Simulation summary

HfTi2N3 (Immm)
functional: r²SCAN
resistivity at 300 K: 23.0 μΩ cm

cerium pyrosilicate (Ce2Si2O7) (No. 14)
functional: r2SCAN+U and HSE06
highest polar longitudinal frequency: 1131 cm-1

MnAlO(PO4) (P21/c), at 300 K
functional: r2SCAN+U
cubic forces at classical thermal displacements percent of harmonic: 13
four phonon percent of heat carrying phonons scattering: 13
tunnelling percent of conductivity: 8

Ba2GeSe4 (P21/m)
functional: r²SCAN
Frohlich binding (hole): 48 meV
Frohlich binding (electron): 36 meV